DFT results

| crystal | space group | system | method | remark | result |
|---|---|---|---|---|---|
| zinc-blende InSb | F-43m | Ge on Sb's site, in the growth that favours it most, with chemical potentials relative to the elements of 0 eV for Ge and -0.41 eV for Sb | r²SCAN+rVV10 with HSE06 band edges + a hydrogenic model with r²SCAN's band mass | an unsure finite-size correction; not checked against measurements | defect formation energy of the 0 charge state for E$_{F}$ at the valence band edge 0.65 eV |
| 4H-silicon carbide | #186 | Er-on-C substitution, on the 2a site with 4 Si neighbours at a mean 1.89 Å, with chemical potentials relative to the elements of 0 eV for Er and 0 eV for C | r²SCAN with HSE06 band edges | an unsure finite-size correction; not converged with the cell's size; the guest's 4f shell is frozen; not checked against measurements | defect formation energy of the +5 charge state for E$_{F}$ at the valence band edge 4.04 eV |
| zinc-blende ZnSe | F-43m | interstitial Li, in the growth that favours it most, with chemical potentials relative to the elements of -1.29 eV for Li | r²SCAN with HSE06 band edges | a lower state may be missing; not checked against measurements | defect formation energy of the +1 charge state for E$_{F}$ at the valence band edge -0.88 eV; energy of defect formation with the Fermi level at the gap centre 0.33 eV |
| GeSi3 | P-4m2 | Hf on Si's site, an ordered alloy, on the 2g site with 2 Si + 2 Ge neighbours at a mean 2.38 Å, in the growth that favours it most, with chemical potentials relative to the elements of -1.72 eV for Hf and 0 eV for Si | r²SCAN with HSE06 band edges | not converged with the cell's size; not checked against measurements | defect formation energy of the -1 charge state for E$_{F}$ at the valence band edge 5.08 eV |
| w-InN | - | $\mathrm{C_{i}}$ center, best-case growth conditions for incorporation, μ_C = 0 eV with the elemental standard state as zero | r²SCAN with HSE06 band edges + a hydrogenic model with r²SCAN's band mass | an unsure finite-size correction; a lower state may be missing; not checked against measurements | defect formation energy of the +3 charge state for E$_{F}$ at the valence band edge -0.05 eV; defect formation energy of the +2 charge state for E$_{F}$ at the valence band edge 0.58 eV; defect formation energy of the +1 charge state for E$_{F}$ at the valence band edge 1.24 eV; defect formation energy of the 0 charge state for E$_{F}$ at the valence band edge 1.91 eV |
| zinc-blende GeSi | - | $\mathrm{Al_{i}}$ center, best-case growth conditions for incorporation, μ_Al = 0 eV with the elemental standard state as zero | r²SCAN with HSE06 band edges + a hydrogenic model with r²SCAN's band mass | a lower state may be missing; not checked against measurements | defect formation energy of the 0 charge state for E$_{F}$ at the valence band edge 3.51 eV |
| 2H-WS$_{2}$ | - | $\mathrm{C_{i}}$ center, best-case growth conditions for incorporation, μ_C = 0 eV with the elemental standard state as zero | r²SCAN+rVV10 with HSE06 band edges | a lower state may be missing; the defect may not keep this charge in a larger cell; not checked against measurements | defect formation energy of the +1 charge state for E$_{F}$ at the valence band edge 4.11 eV |
| HfO$_{2}$ | Pca2$_{1}$ | $\mathrm{Br_{O}}$ center, 4a Wyckoff site, 3 Hf + 1 O neighbours at a mean 2.21 Å, growth conditions most favourable to the defect, Δμ_Br = -1.93 eV, Δμ_O = -5.54 eV | r²SCAN with HSE06 band edges | not converged with the cell's size; not checked against measurements | defect formation energy of the +1 charge state for E$_{F}$ at the valence band edge -0.35 eV; energy of defect formation with the Fermi level at the gap centre 2.69 eV |